Calculated properties

When the reaction SiH2* → SiH* + H* (further dissociation; following SiH4 → SiH3* + H* and then SiH3* → SiH2* + H*; the grafted Si is bonded to four Mo of the surface) on bare Mo(110) (1.12 nm² cell) is calculated with r2SCAN+rVV10, the q_Bader of the reacting Mo atom at the TS is -0.01 e, the q_Bader of the reacting Si atom at the TS is 0.61 e and the q_Bader of the reacting H atom at the TS is -0.48 e.